| compound | symmetry | case | method | remark | highest zone-center phonon [cm-1] |
|---|---|---|---|---|---|
| Sr2AsCl | R-3m | +1% biaxial strain in the (0001) plane | DFT-PBEsol | without LO-TO splitting | 161 |
| AuAg2In | P4/mmm | - | DFT-PBEsol | without LO-TO splitting | 154 |
| Rb2CaMgF6 | Fm-3m | at 1.5 GPa | SevenNet-0+D3(BJ) (machine-learned potential) | without LO-TO splitting | 483 |
| MgCdSSe | R3m | - | DFT-r2SCAN | without LO-TO splitting | 306 |
| trigonal ZrPb₂S₅Se | No. 156 | - | HSE06+D3(BJ) | without LO-TO splitting | 335 |
| tetragonal AgTlI₂ | No. 140 | at p = 3 GPa | DFT-r2SCAN | without LO-TO splitting | 143 |
| monoclinic K₃Mg₂BiO₆ | No. 12 | - | DFT-HSE06 | without LO-TO splitting | 567 |
| tetragonal ordered AlP₀.₈As₀.₂ | No. 119 | at p = 4 GPa | DFT-r2SCAN | without LO-TO splitting | 499 |
| KRbRuO2Cl4 | I-4m2 | - | r²SCAN+D3(BJ) | without LO-TO splitting | 909 |
| SrCaIr4Ge4 | Cmmm | - | DFT-r2SCAN | without LO-TO splitting | 261 |
| γ-TiCu | - | +1.2% (100) biaxial strain | EAM (force field) | without LO-TO splitting | 266 |
| orthorhombic Pb₃CdSn₂S₆ | No. 38 | - | DFT-r2SCAN | without LO-TO splitting | 246 |
| tetragonal YAu₂Mg₂ | No. 139 | - | DFT-HSE06 | without LO-TO splitting | 330 |
| Au3Cu | I4/mmm | +2.4% biaxial strain in the (100) plane | DFT-HSE06 | without LO-TO splitting | 147 |
| tetragonal LaMg₆In₂ | No. 123 | - | DFT-r2SCAN | without LO-TO splitting | 262 |
| monoclinic Ag₃Tl₂BiO₆ | No. 12 | -0.8% (100) biaxial strain | DFT-r2SCAN | without LO-TO splitting | 541 |